1. LiNiVO4 [P4122], start: r²SCAN: spin-polarised G0W0@r²SCAN (with r²SCAN+U's spin-orbit coupling added) QP gap E_g (G0W0/r2SCAN, with spin-orbit interaction) 3.28 eV, exchange splitting of the conduction band edge from G0W0 on top of r2SCAN including spin-orbit coupling 0.31 eV, energy of the lowest unoccupied d level above the conduction band minimum (G0W0 on r2SCAN, with SOC) 0.00 eV
2. HfTaMoO6 [P42nm], start: r²SCAN: spin-polarised G0W0@r²SCAN (with r²SCAN+U's spin-orbit coupling added) QP gap E_g (G0W0/r2SCAN, with spin-orbit interaction) 2.67 eV, exchange splitting of the conduction band edge from G0W0 on top of r2SCAN including spin-orbit coupling 0.00 eV, energy of the lowest unoccupied d level above the conduction band minimum (G0W0 on r2SCAN, with SOC) 0.00 eV
3. VF4 [P21/c], start: r²SCAN: spin-polarised G0W0@r²SCAN (with r²SCAN+U's spin-orbit coupling added) QP gap E_g (G0W0/r2SCAN, with spin-orbit interaction) 3.96 eV, exchange splitting of the conduction band edge from G0W0 on top of r2SCAN including spin-orbit coupling 0.00 eV, energy of the lowest unoccupied d level above the conduction band minimum (G0W0 on r2SCAN, with SOC) 0.00 eV
4. Mn2SnO6 [P-31m], start: r²SCAN: spin-polarised G0W0@r²SCAN (with PBEsol+U's spin-orbit coupling added) QP gap E_g (G0W0/r2SCAN, with spin-orbit interaction) 2.71 eV, exchange splitting of the conduction band edge from G0W0 on top of r2SCAN including spin-orbit coupling 0.00 eV, energy of the lowest unoccupied d level above the conduction band minimum (G0W0 on r2SCAN, with SOC) 0.00 eV